Relaxed structures from a DFT study of these cases:
- the Mn-O pair (Mn on Ru's site and interstitial O) in Ru (P63/mmc); 96-site supercell
- Mn on Ru's site in Ru (P63/mmc); 96-site supercell
- interstitial O in Ru (P63/mmc); 96-site supercell

They can include metastable forms, forms that only their symmetry keeps from distorting, and reference structures, such as a clean host or a free molecule. Many lattices were held, and may come from another functional. Learned potentials proposed many of the starting structures, and made any amorphous part.

A supercell with Mn in place of Ru and interstitial O (1 Mn, 1 O and 95 Ru atoms, net moment 1.7 μB), relaxed in r2SCAN:
97
Lattice="10.8325 0 0 -5.4162 9.3812 0 0 0 12.8055" pbc="T T T"
Ru 2.728 1.563 1.091
Ru 5.416 1.559 1.067
Ru 8.105 1.563 1.091
Ru -1.364 3.926 1.091
Ru 1.364 3.926 1.091
Ru 4.058 3.906 1.07
Ru 6.775 3.906 1.07
Ru 0 6.247 1.069
Ru -2.704 6.256 1.067
Ru 2.704 6.256 1.067
Ru 5.416 6.259 1.07
Ru -4.052 8.583 1.091
Ru -1.361 8.603 1.069
Ru 1.361 8.603 1.069
Ru 4.052 8.583 1.091
Mn 0 1.564 1.457
Ru 4.063 0.784 3.209
Ru 6.77 0.784 3.209
Ru 2.711 3.129 3.205
Ru 5.416 3.128 3.203
Ru 8.122 3.129 3.205
Ru -1.356 5.472 3.209
Ru 1.356 5.472 3.209
Ru 4.063 5.472 3.203
Ru 6.77 5.472 3.203
Ru -2.71 7.816 3.209
Ru 0 7.818 3.196
Ru 2.71 7.816 3.209
Ru 5.416 7.815 3.205
Ru 1.396 0.757 3.26
Ru 9.436 0.757 3.26
Ru 0 3.176 3.26
Ru 0 1.564 5.337
Ru 5.416 1.565 5.339
Ru 4.064 3.91 5.337
Ru 6.768 3.91 5.337
Ru -2.709 6.253 5.339
Ru 0 6.255 5.331
Ru 2.709 6.253 5.339
Ru 5.416 6.252 5.337
Ru -1.353 8.599 5.331
Ru 1.353 8.599 5.331
Ru 2.718 1.568 5.352
Ru 8.114 1.568 5.352
Ru -1.363 3.915 5.352
Ru 1.363 3.915 5.352
Ru -4.061 8.588 5.352
Ru 4.061 8.588 5.352
Ru 1.36 0.778 7.471
Ru 4.068 0.779 7.47
Ru 6.764 0.779 7.47
Ru 9.473 0.778 7.471
Ru 0 3.134 7.471
Ru 2.713 3.13 7.462
Ru 5.416 3.128 7.472
Ru 8.119 3.13 7.462
Ru -1.355 5.479 7.47
Ru 1.355 5.479 7.47
Ru 4.063 5.472 7.472
Ru 6.77 5.472 7.472
Ru -2.703 7.814 7.47
Ru 0 7.818 7.465
Ru 2.703 7.814 7.47
Ru 5.416 7.812 7.462
Ru 0 1.564 9.572
Ru 2.73 1.571 9.581
Ru 5.416 1.564 9.603
Ru 8.103 1.571 9.581
Ru -1.371 3.924 9.581
Ru 1.371 3.924 9.581
Ru 4.063 3.909 9.6
Ru 6.77 3.909 9.6
Ru -2.708 6.254 9.603
Ru 0 6.262 9.599
Ru 2.708 6.254 9.603
Ru 5.416 6.253 9.6
Ru -4.058 8.577 9.581
Ru -1.347 8.596 9.599
Ru 1.347 8.596 9.599
Ru 4.058 8.577 9.581
Ru 1.493 0.701 11.642
Ru 9.339 0.701 11.642
Ru 0 3.288 11.642
Ru 4.062 0.787 11.738
Ru 6.77 0.787 11.738
Ru 2.714 3.131 11.741
Ru 5.416 3.126 11.741
Ru 8.118 3.131 11.741
Ru -1.358 5.47 11.738
Ru 1.358 5.47 11.738
Ru 4.061 5.473 11.741
Ru 6.771 5.473 11.741
Ru -2.712 7.815 11.738
Ru 0 7.818 11.743
Ru 2.712 7.815 11.738
Ru 5.416 7.811 11.741
O 0 1.564 12.493

A supercell with Mn in place of Ru and interstitial O (1 Mn, 1 O and 95 Ru atoms, net moment 1.5 μB), relaxed in r2SCAN:
97
Lattice="10.8325 0 0 -5.4162 9.3812 0 0 0 12.8055" pbc="T T T"
O 1.247 0.844 0.51
Ru 5.417 1.557 1.069
Ru 8.105 1.563 1.069
Mn -0.214 1.687 1.147
Ru -1.364 3.926 1.069
Ru 1.361 3.921 1.071
Ru 4.051 3.912 1.073
Ru 6.768 3.91 1.065
Ru -2.702 6.257 1.069
Ru -0.006 6.253 1.068
Ru 2.706 6.255 1.066
Ru 5.407 6.262 1.073
Ru -1.352 8.598 1.074
Ru 1.352 8.606 1.068
Ru 4.055 8.587 1.071
Ru 2.851 1.655 1.192
Ru -4.069 8.43 1.192
Ru 1.356 0.781 3.25
Ru 4.09 0.774 3.234
Ru 6.771 0.784 3.206
Ru 9.466 0.777 3.224
Ru -0.002 3.141 3.224
Ru 5.422 3.131 3.21
Ru 8.12 3.129 3.202
Ru 2.707 3.154 3.236
Ru -1.355 5.471 3.206
Ru 1.353 5.474 3.209
Ru 4.061 5.473 3.207
Ru 6.77 5.465 3.21
Ru -2.687 7.797 3.234
Ru -0.001 7.818 3.211
Ru 2.706 7.818 3.209
Ru 5.392 7.805 3.236
Ru -0.006 1.567 5.326
Ru 2.715 1.567 5.341
Ru 5.423 1.567 5.344
Ru 8.118 1.568 5.341
Ru -1.361 3.912 5.341
Ru 1.353 3.916 5.341
Ru 4.067 3.913 5.34
Ru 6.771 3.908 5.342
Ru -2.708 6.246 5.344
Ru 5.415 6.248 5.34
Ru 0 6.254 5.337
Ru 2.706 6.255 5.338
Ru -4.062 8.592 5.341
Ru -1.349 8.596 5.345
Ru 1.354 8.6 5.337
Ru 4.056 8.597 5.341
Ru 1.352 0.783 7.462
Ru 4.073 0.778 7.466
Ru 6.77 0.781 7.471
Ru 9.468 0.779 7.462
Ru -0.003 3.138 7.462
Ru 2.708 3.137 7.459
Ru 5.417 3.128 7.479
Ru 8.123 3.128 7.476
Ru -1.354 5.473 7.471
Ru 1.354 5.476 7.47
Ru 4.061 5.473 7.471
Ru 6.77 5.471 7.479
Ru -2.699 7.81 7.466
Ru 0.004 7.816 7.47
Ru 2.704 7.816 7.47
Ru 5.407 7.813 7.459
Ru -0.049 1.592 9.543
Ru 2.756 1.592 9.543
Ru -4.063 8.544 9.543
Ru 5.415 1.562 9.603
Ru 8.121 1.565 9.601
Ru -1.357 3.911 9.601
Ru 1.353 3.917 9.596
Ru 4.059 3.911 9.602
Ru 6.77 3.909 9.614
Ru -2.707 6.256 9.603
Ru 0.001 6.255 9.609
Ru 2.707 6.255 9.609
Ru 5.413 6.256 9.602
Ru -1.348 8.596 9.599
Ru 1.354 8.598 9.609
Ru 4.055 8.596 9.596
Ru 1.344 0.788 11.418
Ru 4.062 0.786 11.722
Ru 6.766 0.786 11.738
Ru 9.468 0.791 11.718
Ru -0.013 3.132 11.718
Ru 2.712 3.131 11.719
Ru 5.409 3.127 11.741
Ru 8.126 3.126 11.744
Ru -1.36 5.474 11.738
Ru 1.351 5.47 11.74
Ru 4.064 5.472 11.741
Ru 6.767 5.479 11.741
Ru -2.712 7.816 11.722
Ru -0.005 7.82 11.741
Ru 2.709 7.822 11.74
Ru 5.415 7.812 11.719

A supercell with Mn in place of Ru and interstitial O (1 Mn, 1 O and 95 Ru atoms, net moment 1.9 μB), relaxed in r2SCAN:
97
Lattice="10.8325 0 0 -5.4162 9.3812 0 0 0 12.8055" pbc="T T T"
Mn 0 1.564 1.113
Ru 2.746 1.58 1.101
Ru 5.416 1.562 1.072
Ru 8.087 1.58 1.101
Ru -1.387 3.933 1.101
Ru 1.387 3.933 1.101
Ru 4.062 3.909 1.077
Ru 6.77 3.909 1.077
Ru -2.706 6.255 1.072
Ru 0 6.261 1.076
Ru 2.706 6.255 1.072
Ru 5.416 6.254 1.077
Ru -4.058 8.559 1.101
Ru -1.348 8.596 1.076
Ru 1.348 8.596 1.076
Ru 4.058 8.559 1.101
Ru 1.356 0.78 3.21
Ru 4.071 0.778 3.209
Ru 6.762 0.778 3.209
Ru 9.476 0.78 3.21
Ru 0 3.13 3.21
Ru 2.713 3.13 3.208
Ru 5.416 3.127 3.204
Ru 8.12 3.13 3.208
Ru -1.355 5.482 3.209
Ru 1.355 5.482 3.209
Ru 4.063 5.472 3.204
Ru 6.77 5.472 3.204
Ru -2.7 7.812 3.209
Ru 0 7.818 3.212
Ru 2.7 7.812 3.209
Ru 5.416 7.812 3.208
Ru 0 1.564 5.318
Ru 2.722 1.57 5.324
Ru 5.416 1.565 5.339
Ru 8.11 1.57 5.324
Ru -1.366 3.918 5.324
Ru 1.366 3.918 5.324
Ru 4.065 3.91 5.333
Ru 6.768 3.91 5.333
Ru -2.709 6.254 5.339
Ru 0 6.257 5.345
Ru 2.709 6.254 5.339
Ru 5.416 6.251 5.333
Ru -4.06 8.584 5.324
Ru -1.351 8.598 5.345
Ru 1.351 8.598 5.345
Ru 4.06 8.584 5.324
Ru 1.412 0.748 7.391
Ru 9.42 0.748 7.391
Ru 0 3.194 7.391
Ru 4.063 0.784 7.468
Ru 6.769 0.784 7.468
Ru 2.714 3.131 7.459
Ru 5.416 3.13 7.475
Ru 8.118 3.131 7.459
Ru -1.356 5.472 7.468
Ru 1.356 5.472 7.468
Ru 4.065 5.471 7.475
Ru 6.768 5.471 7.475
Ru -2.709 7.816 7.468
Ru 0 7.818 7.482
Ru 2.709 7.816 7.468
Ru 5.416 7.811 7.459
Ru 0 1.564 9.232
Ru 2.715 1.559 9.58
Ru 5.416 1.561 9.604
Ru 8.118 1.559 9.58
Ru -1.354 3.917 9.58
Ru 1.354 3.917 9.58
Ru 4.057 3.906 9.608
Ru 6.775 3.906 9.608
Ru 0 6.248 9.609
Ru -2.706 6.255 9.604
Ru 2.706 6.255 9.604
Ru 5.416 6.26 9.608
Ru -4.055 8.596 9.58
Ru -1.359 8.603 9.609
Ru 1.359 8.603 9.609
Ru 4.055 8.596 9.58
O 0 1.564 11.111
Ru 4.065 0.789 11.74
Ru 6.767 0.789 11.74
Ru 2.714 3.131 11.748
Ru 5.416 3.125 11.736
Ru 8.118 3.131 11.748
Ru -1.362 5.471 11.74
Ru 1.362 5.471 11.74
Ru 4.06 5.473 11.736
Ru 6.772 5.473 11.736
Ru -2.713 7.811 11.74
Ru 0 7.818 11.736
Ru 2.713 7.811 11.74
Ru 5.416 7.81 11.748
Ru 1.512 0.691 11.868
Ru 9.321 0.691 11.868
Ru 0 3.309 11.868

A supercell with Mn in place of Ru and interstitial O (1 Mn, 1 O and 95 Ru atoms, net moment 1.5 μB), relaxed in r2SCAN:
97
Lattice="10.8325 0 0 -5.4162 9.3812 0 0 0 12.8055" pbc="T T T"
O 5.416 7.809 0.427
Mn 0 1.588 1.068
Ru 2.707 1.571 1.071
Ru 5.416 1.561 1.065
Ru 8.125 1.571 1.071
Ru -1.361 3.909 1.066
Ru 1.361 3.909 1.066
Ru 4.05 3.908 1.071
Ru 6.782 3.908 1.071
Ru -2.703 6.251 1.073
Ru 0 6.255 1.066
Ru 2.703 6.251 1.073
Ru -1.351 8.59 1.071
Ru 1.351 8.59 1.071
Ru 5.416 6.064 1.196
Ru -3.911 8.694 1.194
Ru 3.911 8.694 1.194
Ru 1.356 0.812 3.243
Ru 4.071 0.786 3.21
Ru 6.762 0.786 3.21
Ru 9.477 0.812 3.243
Ru 0 3.122 3.212
Ru 2.707 3.124 3.203
Ru 5.416 3.118 3.211
Ru 8.126 3.124 3.203
Ru -1.353 5.471 3.211
Ru 1.353 5.471 3.211
Ru 4.038 5.454 3.237
Ru 6.795 5.454 3.237
Ru -2.681 7.805 3.236
Ru 0 7.817 3.206
Ru 2.681 7.805 3.236
Ru 5.416 7.817 3.238
Ru 0 1.572 5.339
Ru 2.716 1.569 5.343
Ru 5.416 1.564 5.346
Ru 8.116 1.569 5.343
Ru -1.355 3.91 5.339
Ru 1.355 3.91 5.339
Ru 4.06 3.9 5.34
Ru 6.772 3.9 5.34
Ru 5.416 6.247 5.338
Ru -2.701 6.251 5.344
Ru 0 6.253 5.337
Ru 2.701 6.251 5.344
Ru -4.056 8.601 5.34
Ru -1.346 8.603 5.34
Ru 1.346 8.603 5.34
Ru 4.056 8.601 5.34
Ru 1.356 0.797 7.457
Ru 4.065 0.783 7.478
Ru 6.767 0.783 7.478
Ru 9.476 0.797 7.457
Ru 0 3.132 7.469
Ru 2.706 3.128 7.471
Ru 5.416 3.126 7.479
Ru 8.126 3.128 7.471
Ru -1.351 5.472 7.47
Ru 1.351 5.472 7.47
Ru 4.051 5.464 7.458
Ru 6.781 5.464 7.458
Ru -2.694 7.813 7.458
Ru 0 7.818 7.471
Ru 2.694 7.813 7.458
Ru 5.416 7.82 7.461
Ru 5.416 6.186 9.525
Ru -4.002 8.634 9.523
Ru 4.002 8.634 9.523
Ru 0 1.573 9.598
Ru 2.708 1.566 9.601
Ru 5.416 1.564 9.614
Ru 8.125 1.566 9.601
Ru -1.353 3.911 9.608
Ru 1.353 3.911 9.608
Ru 4.059 3.909 9.603
Ru 6.773 3.909 9.603
Ru -2.701 6.25 9.594
Ru 0 6.252 9.611
Ru 2.701 6.25 9.594
Ru -1.353 8.598 9.603
Ru 1.353 8.598 9.603
Ru 5.416 7.821 11.36
Ru 1.362 0.788 11.707
Ru 4.058 0.78 11.741
Ru 6.775 0.78 11.741
Ru 9.471 0.788 11.707
Ru 0 3.119 11.735
Ru 2.71 3.123 11.744
Ru 5.416 3.132 11.741
Ru 8.122 3.123 11.744
Ru -1.359 5.475 11.741
Ru 1.359 5.475 11.741
Ru 4.065 5.464 11.716
Ru 6.768 5.464 11.716
Ru -2.705 7.824 11.718
Ru 0 7.821 11.74
Ru 2.705 7.824 11.718

A supercell with Mn in place of Ru and interstitial O (1 Mn, 1 O and 95 Ru atoms, net moment 2.1 μB), relaxed in r2SCAN:
97
Lattice="10.8325 0 0 -5.4162 9.3812 0 0 0 12.8055" pbc="T T T"
O 1.134 2.219 0.349
Ru 2.841 1.48 1.098
Ru 5.411 1.559 1.068
Ru 8.101 1.566 1.073
Ru -1.388 3.923 1.083
Ru 4.084 3.921 1.075
Ru 6.771 3.903 1.065
Ru 1.348 4.066 1.098
Ru 0.009 6.249 1.07
Ru -2.698 6.26 1.063
Ru 2.702 6.252 1.068
Ru 5.412 6.258 1.065
Ru -4.067 8.563 1.083
Ru -1.353 8.61 1.07
Ru 1.352 8.598 1.071
Ru 4.052 8.578 1.073
Mn -0.233 1.429 1.217
Ru 1.344 0.771 3.218
Ru 4.064 0.777 3.22
Ru 6.761 0.78 3.212
Ru -0.014 3.123 3.218
Ru 2.702 3.123 3.205
Ru 5.414 3.126 3.207
Ru 8.118 3.123 3.203
Ru -1.361 5.471 3.211
Ru 1.351 5.477 3.22
Ru 4.06 5.471 3.207
Ru 6.768 5.471 3.198
Ru -2.713 7.813 3.211
Ru -0.005 7.815 3.206
Ru 2.701 7.81 3.212
Ru 5.41 7.814 3.203
Ru 9.436 0.758 3.264
Ru -0.008 1.559 5.331
Ru 2.705 1.563 5.337
Ru 5.414 1.562 5.34
Ru -1.361 3.908 5.335
Ru 1.352 3.906 5.337
Ru 4.057 3.906 5.33
Ru 6.767 3.91 5.337
Ru -2.715 6.25 5.339
Ru -0.007 6.255 5.339
Ru 2.705 6.253 5.34
Ru 5.415 6.25 5.337
Ru -4.067 8.594 5.335
Ru -1.357 8.593 5.339
Ru 1.348 8.596 5.337
Ru 8.106 1.568 5.356
Ru 4.057 8.582 5.356
Ru 1.352 0.779 7.467
Ru 4.064 0.779 7.465
Ru 6.766 0.776 7.472
Ru 9.474 0.779 7.473
Ru -0.003 3.126 7.467
Ru 2.707 3.126 7.467
Ru 5.415 3.13 7.471
Ru 8.121 3.127 7.469
Ru -1.359 5.472 7.472
Ru 1.353 5.475 7.465
Ru 4.064 5.469 7.471
Ru 6.77 5.472 7.473
Ru -2.711 7.813 7.472
Ru 0 7.818 7.47
Ru 2.701 7.816 7.472
Ru 5.414 7.815 7.469
Ru -0.003 1.562 9.595
Ru 2.722 1.561 9.588
Ru 5.424 1.564 9.596
Ru 8.124 1.566 9.603
Ru -1.362 3.914 9.594
Ru 1.359 3.922 9.588
Ru 4.07 3.913 9.597
Ru 6.774 3.91 9.604
Ru -2.706 6.255 9.605
Ru 0.001 6.26 9.599
Ru 2.712 6.261 9.596
Ru 5.419 6.257 9.604
Ru -4.062 8.59 9.594
Ru -1.349 8.597 9.599
Ru 1.356 8.601 9.61
Ru 4.064 8.598 9.603
Ru 1.379 0.719 11.68
Ru 4.096 0.773 11.707
Ru 6.776 0.786 11.738
Ru 9.472 0.778 11.731
Ru 5.419 3.131 11.735
Ru 8.133 3.129 11.737
Ru -0.042 3.18 11.68
Ru 2.77 3.163 11.679
Ru -1.347 5.462 11.734
Ru 1.363 5.506 11.707
Ru 4.067 5.473 11.735
Ru 6.774 5.474 11.739
Ru -2.714 7.829 11.734
Ru -0.002 7.816 11.738
Ru 2.715 7.82 11.738
Ru 5.422 7.825 11.737
